{"formula": "gas-phase reaction Nb(iBu)Cl4 → NbCl4 + iBu", "xc": "CCSD(T)//PBE0-D3(BJ)", "remark": "not checked against measurements", "DH_298 (bond dissociation enthalpy) [kJ/mol]": 167.9}
{"formula": "gas-phase reaction AuCl(PMe3) → AuCl + PMe3", "xc": "PBE0-D3(BJ)", "remark": "this method missed its lab check", "DH_298 (bond dissociation enthalpy) [kJ/mol]": 300.0, "entropy of reaction, ΔS_rxn (T = 298 K, P = 1 bar) [J/(mol K)]": 158}
{"formula": "gas-phase reaction SnMeCl3 → SnMeCl2 + Cl", "xc": "r2SCAN-D4//PBE0-D3(BJ)", "DH_298 (bond dissociation enthalpy) [kJ/mol]": 362.0}
{"formula": "gas-phase reaction CoCl2(PMe3) → CoCl2 + PMe3", "xc": "PBE0-D3(BJ)", "remark": "this method missed its lab check; a ground state's spin is unsure", "DH_298 (bond dissociation enthalpy) [kJ/mol]": 131.7, "entropy of reaction, ΔS_rxn (T = 298 K, P = 1 bar) [J/(mol K)]": 127}
{"formula": "gas-phase reaction Si(SiH3)F3 → SiF3 + SiH3", "xc": "PBE0-D3(BJ)", "DH_298 (bond dissociation enthalpy) [kJ/mol]": 334.4, "entropy of reaction, ΔS_rxn (T = 298 K, P = 1 bar) [J/(mol K)]": 161}
{"formula": "gas-phase reaction Cu(acac)(C2H4) → Cu(acac) + C2H4", "case": "acac: acetylacetonato", "xc": "ωB97M-V//PBE0-D3(BJ)", "remark": "this method missed its lab check", "DH_298 (bond dissociation enthalpy) [kJ/mol]": 146.2, "reaction Gibbs energy, ΔrG, at T = 298 K and p = 1 bar [kJ/mol]": 98, "reaction Gibbs energy, ΔrG, at T = 500 K and p = 1 bar [kJ/mol]": 65, "reaction Gibbs energy, ΔrG, at T = 700 K and p = 1 bar [kJ/mol]": 32}
{"formula": "gas-phase reaction Sn(NH2)2(NMe2)2 → Sn(NH2)(NMe2)2 + NH2", "xc": "r2SCAN-D4//PBE0-D3(BJ)", "remark": "not checked against measurements", "DH_298 (bond dissociation enthalpy) [kJ/mol]": 252.1}
{"formula": "the gas-phase reaction BH2(vinyl) → BH2 + vinyl", "xc": "PBE0-D3(BJ)", "remark": "not checked against measurements", "DH_298 (bond dissociation enthalpy) [kJ/mol]": 481.8, "entropy of reaction, ΔS_rxn (T = 298 K, P = 1 bar) [J/(mol K)]": 163}